With CCSD(T)//ωB97X-D3(BJ), we obtain for the electron-induced heterolytic cleavage ZrH2Cl2 → ZrHCl2⁺ + H⁻ in the gas phase (remark: not checked against measurements) an E_th (thermochemical, 0 K) of 9.93 eV. With PBE0-D3(BJ)//ωB97X-D3(BJ), we obtain for the gas-phase dissociative electron attachment e⁻ + Mo(NMe2) → Mo⁻ + NMe2 (remark: not checked against measurements) an E_th (thermochemical, 0 K) of 1.76 eV.